| Compound | Symmetry | Method | Result |
|---|---|---|---|
| triclinic Mn$_3$O$_{16}$Sb$_2$Ti$_3$ | P1 | r²SCAN+U | conduction-band effective mass at 10° from [1$\bar{1}$0] 1.2 m_e; conduction-band effective mass at 11° from [110] 2.4 m_e; electron effective mass along c 47 m_e |
| Rb2AgYCl6 | P21/c | r²SCAN+rVV10 | effective electron mass at 13° to the a* axis 0.81 m_e; m$_e$* along b 0.83 m_e; conduction-band effective mass at 13° from the c axis 0.89 m_e |
| monoclinic Na$_2$NiV$_2$O$_4$F$_6$·2H$_2$O | P2$_1$/c | r²SCAN+U | electron effective mass along c 4.2 m_e; electron mass parallel to the a-axis 9.9 m_e; m$_e$* along b 19 m_e |
| KAgBaCl4 | P21/m | r²SCAN+rVV10 | conduction-band effective mass at 14° from the c axis 0.47 m_e; m$_e$* along b 0.48 m_e; effective electron mass at 14° to the a* axis 0.57 m_e |
| orthorhombic Ca$_3$O$_7$Ti$_2$ | Cmcm | r²SCAN | electron effective mass along c 0.49 m_e; m$_e$* along b 0.57 m_e |
| rhombohedral Br$_6$HgNa$_2$Zn | R32 | r²SCAN+rVV10 | m$_e$* in the ab plane 0.47 m_e; electron effective mass along c 0.84 m_e |
| C2H6MgO6 | P21/c | r²SCAN+rVV10 | effective electron mass at 6° to the ab-plane normal 3.3 m_e; effective electron mass at 6° to the a direction 5.9 m_e; m$_e$* along b 5.9 m_e |
| trigonal AsMoO$_6$Sr | P312 | r²SCAN+U | m$_e$* in the ab plane 4.3 m_e; electron effective mass along c 40 m_e |